First-principles data

Ag<sub>2</sub>GeHgSe<sub>2</sub>Te<sub>2</sub> (No. 42), +3% uniaxial strain along [100], other dimensions held
functional: SG4
energy relative to the unstrained structure: 4.677 meV atom⁻¹
uniaxial normal stress (compression negative): 1.774 GPa

SrCaNI (P-3m1), -1% biaxial strain in the (0001) plane
functional: MACE-MPA-0+D3(BJ) (machine-learned potential)
energy relative to the unstrained structure: 1.942 meV atom⁻¹
avg. in-plane stress (+ = tension): -1.310 GPa

AuPt<sub>5</sub> (No. 123), -1.2% biaxial strain in the (001) plane
functional: HSE
remark: doubtful
energy relative to the unstrained structure: 3.080 meV atom⁻¹

zirconium germanate (No. 141), +1% biaxial strain in the (001) plane, other dimensions held
functional: r²SCAN
energy relative to the unstrained structure: 3.205 meV atom⁻¹
avg. in-plane stress (+ = tension): 4.235 GPa

AsCa<sub>4</sub>OSb (No. 107), +1.6% biaxial strain in the (100) plane
functional: LDA
energy relative to the unstrained structure: 4.423 meV atom⁻¹
avg. in-plane stress (+ = tension): 1.873 GPa

zirconium trisulfide (No. 11), +3% uniaxial strain along [010]
functional: PET-OMat-S+D3(BJ) (machine-learned potential)
energy relative to the unstrained structure: 7.320 meV atom⁻¹
uniaxial normal stress (compression negative): 3.785 GPa

rocksaline MgMoN<sub>2</sub>, +6.75% shear strain between [0001] and [11-20]
functional: SevenNet-0 (machine-learned potential)
energy relative to the unstrained structure: 13.40 meV atom⁻¹
shearing stress (τ): 6.639 GPa

Rh<sub>2</sub>Ta (No. 65), +1.6% biaxial strain in the (001) plane, other dimensions held
functional: PET-OMAD-S (machine-learned potential)
energy relative to the unstrained structure: 12.68 meV atom⁻¹
avg. in-plane stress (+ = tension): 8.380 GPa

Co<sub>2</sub>HfSi<sub>2</sub> (No. 139), +3% biaxial strain in the (100) plane, other dimensions held
functional: PET-MAD-S 1.6 (machine-learned potential)
energy relative to the unstrained structure: 28.87 meV atom⁻¹
avg. in-plane stress (+ = tension): 11.04 GPa

CrB-type tantalum monoboride, +1.5% shear strain between [100] and [010]
functional: MACE-MPA-0 (machine-learned potential)
energy relative to the unstrained structure: 2.031 meV atom⁻¹
shearing stress (τ): 3.828 GPa

rhombohedral ZnIn2S4 (R3m), +1% biaxial strain in the (0001) plane
functional: rVV10
energy relative to the unstrained structure: 1.652 meV atom⁻¹
avg. in-plane stress (+ = tension): 1.089 GPa

O<sub>6</sub>ScY<sub>3</sub> (No. 148), +1% uniaxial strain along [11-20]
functional: r²SCAN
energy relative to the unstrained structure: 0.840 meV atom⁻¹
uniaxial normal stress (compression negative): 1.909 GPa

AlGaNP (No. 1), +2.25% uniaxial strain along [100], other dimensions held
functional: HSE
energy relative to the unstrained structure: 4.890 meV atom⁻¹
uniaxial normal stress (compression negative): 4.467 GPa

Bi2Se3 (P21/m), -3% biaxial strain in the (100) plane
functional: BLYP
energy relative to the unstrained structure: 9.339 meV atom⁻¹
avg. in-plane stress (+ = tension): -1.390 GPa

As<sub>2</sub>Nb<sub>5</sub>P<sub>4</sub>Ta (No. 44), -3% biaxial strain in the (001) plane, other dimensions held
functional: r²SCAN
energy relative to the unstrained structure: 48.00 meV atom⁻¹
avg. in-plane stress (+ = tension): -16.63 GPa

2H-tungsten disulfide (No. 194), +1.5% biaxial strain in the (0001) plane, other dimensions held
functional: GFN1-xTB (tight binding)
remark: doubtful: it relaxed to a cell whose proportions differ from the given one's by over 8%
energy relative to the unstrained structure: 5.683 meV atom⁻¹
avg. in-plane stress (+ = tension): 3.441 GPa